Calculated properties

A (001) slab of Fe-Pd-Ag compound Fe2Pd6Ag (about 8 Å thick (on the ordered crystal's own axes), with Ni for the outermost Fe) was studied in MS0, where its net magnetization equals 0.48 μ_B/atom.
The (001) surface of Rh-Ni compound Rh2Ni3 in No. 71 (12.8 Å film) was studied in SOGGA, where its net magnetization equals 0.69 μ_B/atom.
Within HSE12, a (100) slab of MoCs2OF5 (about 10 Å thick ({110} on the underlying cubic axes), with Cl for the outermost F) is found to have a net magnetization of 0.11 μ_B/atom.
Within HSE12s, the (110) surface of Nb-Co-Cu compound Nb2Co3Cu in No. 40 (8.5 Å film) is found to have a net magnetization of 0.99 μ_B/atom.
CuNaKRbF6 in No. 216 was studied in DFT-r2SCAN, where its net magnetization equals 0.20 μ_B/atom.
Within DFT-r2SCAN, CrRu2Sn in Fm-3m (remark: not the ground state) is found to have a net magnetization of 0.52 μ_B/atom.
Within optB88-vdW, the Ti-Co-Pt compound Ti2Co3Pt3 in No. 166 is found to have a net magnetization of 0.33 μ_B/atom.
The (10-10) surface of Rh-Co compound Rh5Co in No. 164 (9.2 Å film) was studied in DFT-PBEsol, where its net magnetization equals 0.33 μ_B/atom.